Simulation summary

* FrNiNbO$_{2}$F$_{4}$ (C2): r2SCAN+U shifted to the HSE06 gap lowest photon energy with direct absorption coefficient α$_{dir}$ ≥ 1 μm⁻¹ 4.85 eV, theoretical excess of the optical onset over the energy gap 0.28 eV, lowest photon energy with direct absorption coefficient α$_{dir}$ ≥ 10 μm⁻¹ 5.30 eV, optical absorption coefficient for vertical transitions at a wavelength of 589 nm 0.00 per μm, ideal solar cell efficiency for a 0.5 μm thick absorber with direct absorption only 0.0 %
* TiZnSb (P4/nmm): r2SCAN meta-GGA D(E$_{F}$) 0.40 per eV per atom